| compound | system | functional | remark | substitution energy E_sub [eV] |
|---|---|---|---|---|
| spinel Ni2GeO4 | Ni-site Li, 1 in 8 | HSE | doubtful: it includes the strain energy of another functional's geometry | 0.91 |